Q: What does DFT (r2SCAN) give for C15 LaNi2 [Fd-3m]?
A: The 5d-projected electron count per La site in the occupied bands is 2.6, the centroid of the occupied La 5d PDOS (E$_{F}$ = 0) is -2.81 eV, the 4f-projected electron count per La site in the occupied bands is 0.3, the centroid of the occupied La 4f PDOS (E$_{F}$ = 0) is -1.95 eV, the 3d-projected electron count per Ni site in the occupied bands is 8.8 and the centroid of the occupied Ni 3d PDOS (E$_{F}$ = 0) is -1.94 eV.

Task: estimate the DFT (r2SCAN) result for Pd$_{5}$ScTe [P4/mmm, #123].
Answer: 3d-projected electron count per Sc site in the occupied bands 1.6, centroid of the occupied Sc 3d PDOS (E$_{F}$ = 0) -3.08 eV, 4d-projected electron count per Pd site in the occupied bands 9.3, centroid of the occupied Pd 4d PDOS (E$_{F}$ = 0) -3.27 eV, 5s-projected electron count per Te site in the occupied bands 1.7 and centroid of the occupied Te 5s PDOS (E$_{F}$ = 0) -12.92 eV

Q: What does r2SCAN+rVV10 give for zirconium triiodide (ZrI$_{3}$) [P6$_{3}$/mcm, #193]?
A: The 4d-projected electron count per Zr site in the occupied bands is 2.9, the 5p-projected electron count per I site in the occupied bands is 5.2 and the centroid of the occupied I 5p PDOS (E$_{F}$ = 0) is -4.09 eV.

Task: estimate the DFT (r2SCAN) result for AlCCo$_{2}$Fe [P4/mmm, #123].
Answer: 3d-projected electron count per Fe site in the occupied bands 6.7, centroid of the occupied Fe 3d PDOS (E$_{F}$ = 0) -2.65 eV, 3d-projected electron count per Co site in the occupied bands 7.8, centroid of the occupied Co 3d PDOS (E$_{F}$ = 0) -2.20 eV, 3p-projected electron count per Al site in the occupied bands 2.4 and centroid of the occupied Al 3p PDOS (E$_{F}$ = 0) -4.04 eV

Q: What does r2SCAN+rVV10 give for Au$_{6}$Cs$_{3}$RbS$_{5}$ [P31m, #157]?
A: The 5p-projected electron count per Cs site in the occupied bands is 6.0, the Cs 5p-band center vs. VBM (occupied states) is -8.17 eV, the 4p-projected electron count per Rb site in the occupied bands is 6.0, the Rb 4p-band center vs. VBM (occupied states) is -10.54 eV, the 5d-projected electron count per Au site in the occupied bands is 9.6 and the Au 5d-band center vs. VBM (occupied states) is -3.12 eV.

Task: estimate the DFT (r2SCAN) result for Sc3Ru3BP2 [P-62m].
Answer: 3d-projected electron count per Sc site in the occupied bands 1.9, centroid of the occupied Sc 3d PDOS (E$_{F}$ = 0) -2.79 eV, 4d-projected electron count per Ru site in the occupied bands 7.3, centroid of the occupied Ru 4d PDOS (E$_{F}$ = 0) -2.62 eV, 2p-projected electron count per B site in the occupied bands 2.5 and centroid of the occupied B 2p PDOS (E$_{F}$ = 0) -3.72 eV

Q: What does DFT (r2SCAN) give for Sc4NiRh2Zn [R-3m]?
A: The 3d-projected electron count per Sc site in the occupied bands is 1.9, the centroid of the occupied Sc 3d PDOS (E$_{F}$ = 0) is -2.25 eV, the 3d-projected electron count per Ni site in the occupied bands is 8.9, the centroid of the occupied Ni 3d PDOS (E$_{F}$ = 0) is -2.06 eV, the 4d-projected electron count per Rh site in the occupied bands is 8.4 and the centroid of the occupied Rh 4d PDOS (E$_{F}$ = 0) is -2.85 eV.

Task: estimate the DFT (r2SCAN) result for Ag2B2SeS3 [C2].
Answer: 4d-projected electron count per Ag site in the occupied bands 9.9, Ag 4d-band center vs. VBM (occupied states) -3.38 eV, 2p-projected electron count per B site in the occupied bands 2.3, 4p-projected electron count per Se site in the occupied bands 4.4, Se 4p-band center vs. VBM (occupied states) -3.17 eV and 3p-projected electron count per S site in the occupied bands 4.4